Calculated properties

PBEsol (partly with r2SCAN force constants) + T-matrix and Boltzmann transport predicts that the point defect Sr(Ga) in β-Ga2O3 (octahedral Ga site, -1 charge state, free-carrier scattering neglected, defect concentration 1×10²⁰ cm⁻³) (remark: the same calculation in r2SCAN missed its lab check on dopants that give free carriers; the longest shear waves are probably too slow) has a mean phonon-defect scattering rate from the mass change alone (1 THz) of 0.0063 ns⁻¹. PBEsol (partly with r2SCAN force constants) + T-matrix and Boltzmann transport predicts that Li on C's site in 3C-SiC (F-43m) (charge +1, 2 unpaired electrons, Li relaxed off the site, like an interstitial beside a vacancy, no free-carrier scattering, 1e20 defects/cm³) (remark: the same calculation in r2SCAN missed its lab check on dopants that give free carriers; leaves out scattering by the defect's spin or reorientation; from a small supercell, whose images affect the defect strongly; rough, as an atom is too loosely held to be harmonic; sensitive to a small gap between the defect's levels) has a mean phonon-defect scattering rate from the mass change alone (2 THz) of 0.0024 ns⁻¹, a mean phonon-defect scattering rate from the mass change alone (3 THz) of 0.012 ns⁻¹, a mean phonon-defect scattering rate from the mass change alone (4 THz) of 0.041 ns⁻¹, a mean phonon-defect scattering rate from the mass change alone (6 THz) of 0.23 ns⁻¹, a mean phonon-defect scattering rate from the mass change alone (8 THz) of 0.99 ns⁻¹ and a mean phonon-defect scattering rate from the mass change alone (12 THz) of 1.2 ns⁻¹.